First-principles data

| compound | space group | system | method | remark | result |
|---|---|---|---|---|---|
| Sn | - | (110) film, about 10 Å thick, with In for the outermost Sn | MS2 | - | theoretical band gap 0.00 eV |
| Zr3Si3N8 | R3 | neutral N-site vacancy (V_N) (next to 1 Si), 28-atom cell, from the pure elements | LDA | doubtful: it includes the strain energy of another functional's geometry | formation energy 3.92 eV |
| Mo3S4SeTe | Cm | neutral Se-on-S antisite (Se_S) (site 2 of 4), 27-atom cell | optB88-vdW | - | theoretical widest gap near the Fermi level 0.823 eV; theoretical gap between filled and empty levels 0.823 eV |
| BaCaZrTiO6 | F-43m | - | PBEsol | - | volume 13.0 Å³/atom |